DFT results

[DD-r2SCAN] Si (silicon), pair made of a substitutional zinc impurity and a sodium interstitial defect (Zn(Si)–Na(i)), total magnetic moment 1 μB for q = 0 and 0 μB for q = -1: mass-weighted displacement ΔQ between charge states 0 and -1 = 1.65 amu^½ Å, peak atomic displacement for the 0/-1 charge-state pair = 0.16 angstrom
[DD-r2SCAN] quartz (silica) (#154), pair made of a substitutional phosphorus impurity at the silicon site and a substitutional phosphorus impurity at the silicon site (P(Si)–P(Si)), total magnetic moment 1 μB for q = +1 and 0 μB for q = 0 (remark: one charge is never the lowest (negative U)): mass-weighted displacement ΔQ between charge states +1 and 0 = 4.96 amu^½ Å, peak atomic displacement for the +1/0 charge-state pair = 0.70 angstrom
[r²SCAN] alpha-alumina (#167), nitrogen interstitial defect (N(i)), spin state with total moment 1 μB for defect charge 0 and 0 μB for defect charge -1, metastable form of the defect at charge -1: mass-weighted displacement ΔQ between charge states 0 and -1 = 1.63 amu^½ Å, peak atomic displacement for the 0/-1 charge-state pair = 0.24 angstrom
[HSE06] monoclinic HfO2 (P21/c), W on Hf's site next to a vacancy of O, on the O site with 4 Hf neighbours at a mean 2.20 Å, net spin 1 μB at charge +1 and 2 μB at charge 0: mass-weighted displacement ΔQ between charge states +1 and 0 = 1.96 amu^½ Å, peak atomic displacement for the +1/0 charge-state pair = 0.09 angstrom
[HISS] GaN (gallium nitride), pair made of a substitutional beryllium impurity at the gallium site and a substitutional magnesium impurity at the gallium site (Be(Ga)–Mg(Ga)), total magnetic moment 1 μB for q = +1 and 0 μB for q = 0 (remark: one charge is never the lowest (negative U); the spin is unsure): mass-weighted displacement ΔQ between charge states +1 and 0 = 2.02 amu^½ Å, peak atomic displacement for the +1/0 charge-state pair = 0.17 angstrom
[r²SCAN] 4H-silicon carbide, pair made of a substitutional beryllium impurity at the silicon site and a substitutional titanium impurity at the silicon site (Be(Si)–Ti(Si)), hk configuration on Si sites, total magnetic moment 2 μ_B for q = 0 and 1 μ_B for q = -1 (remark: the spin is unsure): mass-weighted displacement ΔQ between charge states 0 and -1 = 0.83 amu^½ Å, peak atomic displacement for the 0/-1 charge-state pair = 0.17 angstrom